Computed values

[DFT-PBEsol] trigonal Pb5Ge4Si3 (space group P3m1): formation energy = 0.33 eV/atom
[r2SCAN+SOC] rhombohedral HgZn4Se2Te3 (space group R3m) (remark: doubtful: it includes the strain energy of another functional's geometry): formation energy = -0.55 eV/atom
[DFT (r2SCAN)] LuTiN2 (space group R-3m): formation energy = -1.94 eV/atom
[r2SCAN+rVV10] CoSbS4 (space group C2/m): formation energy = -0.43 eV/atom
[DFT (r2SCAN)] tetragonal ScZrTe (scandium zirconium telluride) (space group P4/nmm): formation energy = -0.85 eV/atom
[BLYP] trigonal Al-Au-Cu compound AlAu2Cu9 (space group P-3m1): formation energy = -0.07 eV/atom
[PET-OMat-S (machine-learned potential)] monoclinic InAlGa2P3As (space group Pm): formation energy = -0.39 eV/atom
[DFT (r2SCAN)] Hg4SSe3 (space group P3m1): formation energy = -0.24 eV/atom
[r2SCAN-L] tetragonal La-Co-Al compound LaCoAl6 (space group P4/mmm): formation energy = -0.42 eV/atom
[rev-vdW-DF2] orthorhombic ordered W1.5Mo3.5Ta (space group Immm) (remark: doubtful: it includes the strain energy of another functional's geometry): formation energy = -0.10 eV/atom
[optB88-vdW] RhNiCuAl3 (space group P4mm): formation energy = -0.65 eV/atom
[r2SCAN-L] TaS (space group P-6m2): formation energy = -0.72 eV/atom
[SevenNet-l3i5 (machine-learned potential)] tetragonal CdHgZn2Te4 (cadmium mercury zinc telluride) (space group P-4m2): formation energy = -0.39 eV/atom
[SOGGA] trigonal NbWSSe3 (space group P3m1) (remark: doubtful: it includes the strain energy of another functional's geometry): formation energy = -0.79 eV/atom
[DFT (r2SCAN)] rhombohedral MgCdSn2O6 (magnesium cadmium tin oxide) (space group R3): formation energy = -1.96 eV/atom
[DFT (r2SCAN)] BaSr2O3 (space group Cmcm): formation energy = -2.82 eV/atom
[LAK] trigonal Ba-Ca-Zn-Pb compound BaCaZn2Pb2 (space group P-3m1) (remark: doubtful: it includes the strain energy of another functional's geometry): formation energy = -0.43 eV/atom
[r2SCAN+SOC] trigonal CaCu2Se2 (calcium copper selenide) (space group P-3m1): formation energy = -0.97 eV/atom
[PET-OMat-S (machine-learned potential)] tetragonal YFe2GeSi (space group I4mm): formation energy = -0.58 eV/atom
[BEEF-vdW] YH2S2Cl (space group P21/m): formation energy = -1.21 eV/atom
[SCAN+rVV10] Ca3Al4Ga2 (space group P-62m): formation energy = -0.39 eV/atom
[DFT (r2SCAN)] rhombohedral NaAlHf2O6 (sodium aluminum hafnium oxide) (space group R3): formation energy = -3.33 eV/atom
[DFT (r2SCAN)] tetragonal Ti-Ta-W-Al compound Ti4TaW3Al2 (space group P4mm): formation energy = -0.20 eV/atom
[MS-B86bl] rhombohedral Y-Cu-Al compound YCu2Al (space group R-3m) (remark: doubtful: it includes the strain energy of another functional's geometry): formation energy = -0.38 eV/atom
[hybrid DFT (HSE06)] wolframite indium tantalate (space group P2/c): formation energy = -2.45 eV/atom
[hybrid DFT (HSE06)] orthorhombic Mo-Nb compound Mo3Nb (space group Cmcm) (remark: doubtful: it includes the strain energy of another functional's geometry): formation energy = -0.08 eV/atom
[rev-vdW-DF2] rhombohedral Mg-Li-Ag compound Mg4LiAg2 (space group R-3m) (remark: doubtful: it includes the strain energy of another functional's geometry): formation energy = -0.17 eV/atom
[DFT-PBEsol] tetragonal Zr-Ag-Ga compound ZrAg2Ga (space group I4/mmm): formation energy = -0.17 eV/atom
[DFT (r2SCAN)] cubic NiSiP (space group F-43m): formation energy = -0.12 eV/atom
[hybrid DFT (HSE06)] Ga4SnSb2Te (space group I-42m): formation energy = -0.22 eV/atom
[DFT-PBEsol] monoclinic RbCsAg3AuP2 (space group Cm): formation energy = -0.20 eV/atom
[PET-OMat-S (machine-learned potential)] trigonal Zr-Nb-Mo compound ZrNbMo4 (space group P-3m1): formation energy = 0.00 eV/atom